Simulation summary

With LDA, we obtain for Ti3VS8 (space group Immm, orthorhombic) (remark: doubtful: it includes the strain energy of another functional's geometry) a mixing enthalpy with respect to P42/mnm TiS2 and P42/mnm VS2 of 23.14 meV per atom.